First-principles data

formula  symmetry  theory  bulk modulus K [GPa]
N1 Na1 Zn1  #139  r2SCAN+rVV10  47
Ba1 Fe1 O8 S2  #2  r2SCAN+U  42